First-principles data

formula	space group	case	method	remark	result	lab value
TaNbTiVO8	Cm	-	rev-vdW-DF2	-	average DOS within approximately ±0.4 eV of the Fermi level 0.382 states/eV per atom; spin polarization near the Fermi level 52.48 %; highest spin moment of any atom 1.776 μ_B	-
Nb1 S4 Sn1	P2/m	-	PBE+D3(BJ)	-	volume 21.1 Å3/atom	-
Cd3 Mg1 O8 Zn4	P3m1	neutral V_O (site 7 of 8), supercell of 48 atoms	PBE0@PBE	-	theoretical widest gap in the density of states around EF 1.359 eV; theoretical electronic gap between occupied and empty levels 1.359 eV	-
monoclinic ZrO2	P21/c	(001) surface, 7.8 Å film	LDA	-	electron affinity χ 3.80 eV	ZrO2 (phase not stated): electron affinity = 2.4 eV
cubic Laves phase TiCo2	-	Pd_Co, 1 of 16 replaced	PBE	-	average DOS within approximately ±0.4 eV of the Fermi level 1.395 states/eV per atom	-
(11-20) Cd2 Hg1 S2 Te1 surface	P3m1	d_slab = 8.6 Å	SCAN	-	theoretical minimum direct energy gap 1.406 eV	-
Mo2 O8 Zr1	P-3m1	2D form, 2 ML	PBE+D3(BJ)	-	electron affinity χ 5.64 eV	-
Mo1 Ta1 W1	-	(010) thin film, ~14 Å thick, indexed on the ordered crystal's axes, outermost Mo replaced by Re	PW91	-	electron work function 4.70 eV	-
Zn2SeS	Pmn21	(100) surface, 3.9 Å film	PBE+U	doubtful: it includes the strain energy of another functional's geometry	surface formation energy 0.26 J m⁻²	-
Nb1 Si4 Ti1	F222	neutral V_Ti, supercell of 36 atoms	PBE	-	average DOS within approximately ±0.4 eV of the Fermi level 0.325 states/eV per atom	-
Cu2 Hf1 Sc1	P4/mmm	-	PBEsol	-	average DOS within approximately ±0.2 eV of the Fermi level 1.110 states/eV per atom	-
B1 N1	-	Ge_N in a sheet, 1 of 16 replaced	LDA	doubtful: it includes the strain energy of another functional's geometry	substitutional energy 8.68 eV	-
(11-20) Bi1 Cu1 surface	P63/mmc	d_slab = 4.3 Å	PBEsol	-	average DOS within approximately ±0.2 eV of the Fermi level 0.319 states/eV per atom	-
Mg1 Mn1 Te2	P-4m2	Fe_Mn, 1 of 8 replaced	PBEsol	-	net μ_spin per cell 1 μ_B; highest spin moment of any atom 4.325 μ_B	-
Co1 Ni1 Pt1	P3m1	-	PBEsol	-	B0 247 GPa	-
(11-20) O1 S1 Sc2 Se1 surface	P63mc	d_slab = 3.6 Å	LDA	-	ionization energy 6.05 eV	-
Hg2 Pb1 Sn1	Cmmm	-	PET-OMAD-S (machine-learned potential)	doubtful: it relaxed to a cell whose proportions differ from the given one's by over 8%	volume 26.0 Å3/atom	-
(001) rock-salt HfN surface	-	d_slab = 13.5 Å	PBEsol	-	surface formation energy 1.68 J m⁻²	-
(100) ordered Hf0.5Zr0.5O2 surface	Pmmn	d_slab = 3.6 Å	rev-vdW-DF2	-	electron affinity χ 2.81 eV	-
ferroelectric LiTaO3	R3c	Ti_Ta, 1 of 8 replaced	PET-OMat-S (machine-learned potential)	-	substitutional energy 1.59 eV	-
Ga1 In2 O6 Sc1	R3	Hg_In (site 2 of 2), 1 of 8 replaced	PBEsol	-	a 5.333 Å; lattice parameter c 14.20 Å; mean dopant-site bond length (CN = 6) 2.310 Å; relative change in volume per atom 0.666 %	-
Pt1 Te1	R-3m	2D form, layer number N = 1	rev-vdW-DF2	-	average DOS within approximately ±0.2 eV of the Fermi level 0.608 states/eV per atom	-
(10-11) Ag1 Au4 surface	R-3m	d_slab = 10.1 Å	PBE+D4	-	electron work function 5.05 eV	-
C1 In1 Nb1 Sc1	P-6m2	neutral V_In (next to 6 In and 6 Sc), supercell of 32 atoms	PBE	-	average DOS within approximately ±0.4 eV of the Fermi level 0.401 states/eV per atom	-
(010) Ge6 Pb1 Si4 Sn1 surface	Cm	d_slab = 18.3 Å	r2SCAN	doubtful: it includes the strain energy of another functional's geometry	surface formation energy 1.21 J m⁻²	-
(010) Au1 Cu1 In8 surface	C222	d_slab = 17.9 Å	LDA	doubtful: it includes the strain energy of another functional's geometry	surface formation energy 0.62 J m⁻²	-
B2 YCu	-	Ag_Cu, 1 of 16 replaced	PBEsol	-	a 3.436 Å; mean dopant-site bond length (CN = 8) 3.030 Å; relative change in volume per atom 0.938 %	-
WMoSe4	P-3m1	neutral H interstitial, 36-atom cell, from the pure elements	PBE	doubtful: it includes the strain energy of another functional's geometry	formation enthalpy 1.24 eV	-
MgZr3	Pm-3m	-	PBEsol	-	a 4.419 Å; crystallographic density Dx 5.736 g/cm3; ⟨dNN⟩ 3.124 Å; minimum distance between any two atoms 3.124 Å	-
C1 N1 Nb1 Ta1	Imm2	-	PBEsol	doubtful: it includes the strain energy of another functional's geometry	formation energy from the elements -0.95 eV/atom	-
YPb3	Pm-3m	-	PBE	-	formation energy from the elements -0.30 eV/atom	formation enthalpy = -112.1 kJ/mol (direct isoperibol calorimetry)
ilmenite MgTiO3	-	Ti-site vanadium, 1 of 8 replaced	PBE	-	a 5.084 Å; lattice parameter c 14.00 Å; mean dopant-site bond length (CN = 3) 1.853 Å; relative change in volume per atom -0.363 %	-